At the RPBE level, an adsorbed copper cluster of 3 atoms on clean TiN(100) (no reaction with the surface) (remark: the same calculation in r2SCAN+rVV10 missed its lab check) shows an energy of the heaped or upright form less the flat-lying form of -0.10 eV. At the HSE06+D3(BJ)//r2SCAN+rVV10 level, Ag_2 on H-terminated Si(100)-(2×1), one H per dimer atom (no reaction with the surface) (remark: the same calculation in r2SCAN+rVV10 missed its lab check) shows an energy of the heaped or upright form less the flat-lying form of 0.23 eV. According to r2SCAN+rVV10, the W5 cluster on a (101)-oriented α-cristobalite SiO$_{2}$ substrate with NH$_{2}$ at an areal density of 4.9 nm⁻² (no reaction with the surface) (remark: this method missed its lab check; may include a change of the surface itself; rests on an intact structure that is metastable against reacting with the surface; the surface is metastable, as it has a lower form) has an energy of the heaped or upright form less the flat-lying form of -3.79 eV. At the HSE06+D3(BJ)//r2SCAN+rVV10 level, a 4-atom Sn cluster on the hydroxylated α-Al$_{2}$O$_{3}$(0001) surface (bridging OH density 15.3 nm⁻²) (no reaction with the surface) (remark: the same calculation in r2SCAN+rVV10 missed its lab check; may include a change of the surface itself; the flat form isn't level) shows an energy of the heaped or upright form less the flat-lying form of -0.11 eV. According to rev-vdW-DF2, 3-atom Rh cluster on a free-standing MoS$_{2}$ monolayer with 1/16 of the top-layer S atoms removed (no reaction with the surface) (remark: the same calculation in r2SCAN+rVV10 missed its lab check) has an energy of the heaped or upright form less the flat-lying form of 1.86 eV. According to r2SCAN+rVV10, a 5-atom Rh cluster on a θ-TaN(0001) slab whose next N plane is replaced entirely by NH (no reaction with the surface) (remark: this method missed its lab check; a lower flat form between the capping groups may have been missed; the program warned about an electronic state; the slab's magnetism may be an artefact; an idealized termination) has an energy of the heaped or upright form less the flat-lying form of -2.54 eV.